Calculated properties

At the r2SCAN meta-GGA level, orthorhombic BaBi12Cs5Mg6Mn6 (Pmmm) shows a calculated energy band gap of 0.0 eV.
According to HSE06 hybrid DFT, monoclinic Cs2InK2LiSn3 (Cc) has a calculated energy band gap of 1.1 eV.
At the HSE06 hybrid DFT level, orthorhombic C3S2 (Cmce) shows a calculated energy band gap of 2.4 eV.
According to r2SCAN meta-GGA, GaMoO2 (P21/m) has a calculated energy band gap of 0.0 eV.
According to HSE06 hybrid DFT, orthorhombic CaO6V2 (Cmce) has a calculated energy band gap of 4.5 eV.
According to HSE06 hybrid DFT, cubic B2Be3Si (Ia-3) has a calculated energy band gap of 0.5 eV.
According to r2SCAN meta-GGA, tetragonal CMgPd (P4_2/mmc) has a calculated energy band gap of 0.0 eV.
According to r2SCAN+rVV10, hexagonal BC2N (P-6m2) has a calculated energy band gap of 0.0 eV. Experimentally, BC2N (phase not stated) has a band gap of 2.0 eV.
At the HSE06 hybrid DFT level, orthorhombic In2MnSeTe3 (Pmm2) shows a calculated energy band gap of 1.6 eV.
At the r2SCAN+rVV10 level, orthorhombic Te4VZr (Pnma) shows a calculated energy band gap of 0.0 eV.
At the r2SCAN meta-GGA level, triclinic Al3Cu3Ni2S8 (P1) shows a calculated energy band gap of 0.6 eV.
According to r2SCAN meta-GGA, triclinic Ag2Hf2O5 (P-1) (treated as non-magnetic) has a calculated energy band gap of 2.2 eV.
At the r2SCAN meta-GGA level, rhombohedral CInMn2 (R-3m) shows a calculated energy band gap of 0.0 eV.
According to r2SCAN+rVV10, triclinic N2O7W (P-1) has a calculated energy band gap of 1.4 eV.
At the HSE06 hybrid DFT level, tetragonal BeI4Sr (I4_1/a) shows a calculated energy band gap of 4.1 eV.
According to GW (G₀W₀@r2SCAN), monoclinic CsS2Sc (C2/c) has a calculated energy band gap of 4.7 eV.